Simulation summary

| crystal | symmetry | theory | mixing enthalpy with respect to Amm2 Ga4PAsSb2 and Amm2 Al4PAsSb2 [meV/atom] |
|---|---|---|---|
| AlGa3PAsSb2 | Pm | DFT (LDA) | 2.978 |